First-principles data

Compound; Space group; Case; measured; Method; Result
Ta2NbWCo8; P-4m2; -; -; AM05; "589 nm reflectivity 61.19 %; real part of the complex refractive index at 589 nm 2.820; 589 nm extinction coefficient 3.804; real part of the complex refractive index at 193 nm 1.216; 193 nm extinction coefficient 2.557"
orthorhombic BaAg₂SiO₃Se; Cmm2; -; -; r²SCAN; calculated min. direct gap 0.935 eV
NbWRu2Ni2; Imm2; -; -; GGA-PBEsol; calculated band gap Eg 0.00 eV
cubic NbOs₃; Pm3̄m; -; -; optB88-vdW; V/N 15.1 Å³ per atom
hexagonal ScZrSnN; P6̄m2; using the ScTiSnN cell parameters; -; r²SCAN; calculated band gap Eg 0.00 eV
monoclinic NbW₄Mo₂; Cm; -; -; GGA-PBEsol; density of states within about 0.2 eV of the Fermi energy 0.425 states/eV per atom
Ta5Mn4Ir; P4/mmm; -; -; GGA-PBEsol; formation energy per atom -0.28 eV atom⁻¹
trigonal TaNbW₂Co₈; P3m1; under uniaxial strain of -4.5% in the [11̄00] direction; -; GGA-PBEsol; "density of states within about 0.4 eV of the Fermi energy 1.429 states/eV per atom; energy relative to the unstrained structure 32.52 meV/atom; uniaxial stress (tension positive) -19.21 GPa"
HfS₂ (hafnium disulphide); -; two-dimensional crystal; -; r²SCAN; average in-plane Young's modulus of the sheet 86.50 N/m
Pd5Zn3; Cmmm; -; -; GGA-PBEsol; V/N 14.0 Å³ per atom
triclinic C₂₄H₁₅F₆O₈AsS₈; P1̄; -; -; HSE06+D3; calculated min. direct gap 0.359 eV
cubic indium(III) nitride; -; -; band gap 0.61 eV (zincblende, direct); HSE; calculated band gap Eg 0.54 eV